First-principles data

near-interface N_O in an a-Al₂O₃/a-InGaZnO₄ stack, 6.6 Å deep in the a-InGaZnO₄ layer measured from interface 2, bonded to 2 Ga, 1 In and 1 Zn / r²SCAN (remark: one site in one model; one charge is only metastable; the glass itself may hold the carrier; includes a wider rearrangement of the stack; not converged with the cell's size; an unsure charge correction; the same calculation in HSE06 missed its lab check) / (+4/+3) charge transition level above the a-InGaZnO₄ VBM 1.77 eV
Ga in place of Si near the interface of amorphous SiO₂ atop amorphous InGaZnO₄ in model 2, 0.6 Å deep in the a-SiO₂ layer measured from interface 1, bonded to 4 O / HSE06 (remark: one site in one model; this method missed its lab check) / (0/-1) charge transition level above the a-InGaZnO₄ VBM 0.91 eV / trap depth below the conduction band of amorphous InGaZnO₄, 0/-1 transition 1.72 eV / (0/-1) charge transition level above the a-SiO₂ VBM 2.34 eV / trap depth below the conduction band of amorphous SiO₂, 0/-1 transition 5.13 eV
carbon on the oxygen site with added hydrogen near the interface of a-HfO₂ on a-InGaZnO₄, 0.9 Å into the a-InGaZnO₄ from interface 1 / HISS (remark: one site in one model; the passivant doesn't stay bonded at the defect; includes a wider rearrangement of the stack; an unsure charge correction; its depth differs with its charge; the same calculation in HSE06 missed its lab check) / (+7/+5) charge transition level above the a-InGaZnO₄ VBM 2.53 eV